DFT results

We ran rev-vdW-DF2 on SiI2 on Co/Si-terminated CoSi(100) (remark: some starts fell apart, so it may be short-lived) and found that its shortest bond from adsorbate I to surface Co is 2.60 Å, its shortest bond from adsorbate Si to surface Co is 2.25 Å, its shortest bond from adsorbate Si to surface Si is 2.59 Å, its shortest bond from adsorbate I to surface Si is 3.00 Å and its longest I-Si bond length within the adsorbate is 2.91 Å.